{"formula": "hole polaron in corundum Ga₂O₃ strained by +1.3% and +1.3%", "xc": "HSE with exact exchange tuned to Koopmans' condition for each design", "polaron binding energy [eV]": 0.741, "hopping barrier height [eV]": 0.108, "optical trap energy [eV]": 2.36, "remaining energy (after removal of the hole) [eV]": 0.000}